- lone tungsten adatom on suspended monolayer 1H-WSe2 with one oxygen dopant replacing an Se atom of the upper face: HSE06+rVV10 on r2SCAN+rVV10 geometries (remark: not checked against measurements; the top is a crossing of two electronic states; a trap on the path costs more to leave; from below, a trap on the path costs more to leave; assumes that the spin changes freely) through-layer migration barrier for an atom landing on the upper face, relative to its landing site 1.42 eV, through-layer migration barrier for an atom landing on the lower face, relative to its landing site 0.16 eV
- one Ta atom on free-standing monolayer GaS with one S vacancy in the upper face: r2SCAN+rVV10 (remark: not checked against measurements; the top is a crossing of two electronic states; a trap on the path costs more to leave; from below, a trap on the path costs more to leave; assumes that the spin changes freely; this method shows no barrier at that structure) through-layer migration barrier for an atom landing on the lower face, relative to its landing site -0.02 eV
- Sr single atom + V_S(top) + V_S(bottom), nearest pair, in free-standing 1T-SnS2 monolayer: RPBE on r2SCAN+rVV10 geometries (remark: not checked against measurements; may not be converged; a trap on the path costs more to leave) barrier to cross the sheet from its landing position 1.73 eV
- one Li atom adsorbed on 4% biaxially tensile-strained free-standing pristine graphene: r2SCAN+rVV10 (remark: not checked against measurements) barrier to cross the sheet from its landing position 5.84 eV